First-principles data

crystal	symmetry	functional	bulk modulus [GPa]
D022 VAl3	I4/mmm	DFT-PBE	121
Hf2ZrN2	No. 166	DFT-r2SCAN	217
CsPt	No. 194	r2SCAN+rVV10	34
BaSnF6	No. 148	DFT-r2SCAN	43
CsMn2P2	I4/mmm	DFT-r2SCAN	30
Eu2Ir3PtSi4	No. 115	DFT-PBE	137
TaI2Br3	No. 12	r2SCAN+rVV10	12
LuTiSn	No. 139	DFT-r2SCAN	83
ScCoB4	No. 65	DFT-r2SCAN	235
Ce2Co3Be	R-3m	DFT-PBE	122
CdCN2	No. 166	r2SCAN+rVV10	103
NbPtB	No. 63	DFT-r2SCAN	273
Mo2Re2C3	No. 194	DFT-PBE	371
PrThSbS	No. 186	r2SCAN+rVV10	87
TaWNi2B2	No. 11	DFT-r2SCAN	312
delafossite AgFeO2	R-3m	DFT-r2SCAN	148